Formula  Space group  Functional  Remark  Maximum zone-center phonon frequency (no LO-TO splitting) [cm-1]
cubic barium dihydride  Fm-3m  DFT-PBE  without LO-TO splitting  742
rhombohedral AgCu3OS  R3m  DFT-PBE  without LO-TO splitting  533